At the r²SCAN level, CaPdAs [Pnma, #62] shows a mean Ca Bader volume of 14.1 Å³, a mean Pd Bader volume of 23.7 Å³ and a mean As Bader volume of 26.7 Å³.
At the r²SCAN level, ZrIn₃ [Pm3̄m, #221] shows a mean Zr Bader volume of 17.8 Å³ and a mean In Bader volume of 23.9 Å³.
At the r²SCAN level, AgInCr₄S₈ thiospinel shows a mean Ag Bader volume of 21.3 Å³, a mean In Bader volume of 18.8 Å³, a mean Cr Bader volume of 9.9 Å³ and a mean S Bader volume of 23.6 Å³.
At the r²SCAN level, TiNbZn [C2/m, #12] shows a mean Ti Bader volume of 12.7 Å³, a mean Nb Bader volume of 19.2 Å³ and a mean Zn Bader volume of 17.2 Å³.
According to r2SCAN+rVV10, AuSbTe [C2/c] has a mean Au Bader volume of 24.6 Å³, a mean Sb Bader volume of 26.1 Å³ and a mean Te Bader volume of 30.9 Å³.
According to r²SCAN, ZrNbSi [I4/mmm, #139] has a mean Zr Bader volume of 15.5 Å³, a mean Nb Bader volume of 16.3 Å³ and a mean Si Bader volume of 22.5 Å³.
At the r²SCAN level, SrNiUSe₃ [Cmcm, #63] shows a mean Sr Bader volume of 19.3 Å³, a mean Ni Bader volume of 14.6 Å³, a mean U Bader volume of 20.6 Å³ and a mean Se Bader volume of 30.3 Å³.
According to r²SCAN, Ba2Pt5Ga4 [Fmmm] has a mean Ba Bader volume of 24.7 Å³, a mean Pt Bader volume of 23.6 Å³ and a mean Ga Bader volume of 14.9 Å³.
At the r²SCAN level, ScCo4Zn8 [I4/mmm] shows a mean Sc Bader volume of 11.7 Å³, a mean Co Bader volume of 13.2 Å³ and a mean Zn Bader volume of 14.1 Å³.
According to r²SCAN, Cs3AuGe4 [Pmmn] has a mean Cs Bader volume of 41.8 Å³, a mean Au Bader volume of 30.9 Å³ and a mean Ge Bader volume of 34.0 Å³.
At the r²SCAN level, DyMn₄Al₈ [I4/mmm, #139] shows a mean Dy Bader volume of 16.7 Å³, a mean Mn Bader volume of 18.4 Å³ and a mean Al Bader volume of 13.8 Å³.
At the r²SCAN level, La₂CoIr₃Si₄ [P4̄m2, #115] shows a mean La Bader volume of 19.9 Å³, a mean Co Bader volume of 13.6 Å³, a mean Ir Bader volume of 22.0 Å³ and a mean Si Bader volume of 13.6 Å³.
According to r2SCAN+U, γ-CoV₂O₆ [P1̄, #2] has a mean Co Bader volume of 8.6 Å³, a mean V Bader volume of 6.9 Å³ and a mean O Bader volume of 12.9 Å³.
At the r2SCAN+U level, RbPb₂UBr₈ [P2/m, #10] shows a mean Rb Bader volume of 28.4 Å³, a mean Pb Bader volume of 26.8 Å³, a mean U Bader volume of 23.2 Å³ and a mean Br Bader volume of 43.4 Å³.
According to r2SCAN+U, SrMnTi(PO4)3 [Cc] has a mean Sr Bader volume of 18.7 Å³, a mean Mn Bader volume of 7.8 Å³, a mean Ti Bader volume of 6.8 Å³, a mean P Bader volume of 2.8 Å³ and a mean O Bader volume of 15.9 Å³.
According to r2SCAN+rVV10, C₁₂H₁₂FNO₃ [P1̄, #2] has a mean C Bader volume of 9.2 Å³, a mean H Bader volume of 6.0 Å³, a mean O Bader volume of 15.5 Å³, a mean N Bader volume of 12.9 Å³ and a mean F Bader volume of 16.2 Å³.